First-principles data

Within r²SCAN, SrZrF6 (Pmn21) is found to have a calculated minimum direct band gap of 6.79 eV.
Within a test of r2SCAN+U's magnetic order (no splitting calculated), CoSO4F (C2/c, monoclinic) is found to have an average altermagnetic splitting ⟨ΔE⟩ from HSE06 of 0.000 eV.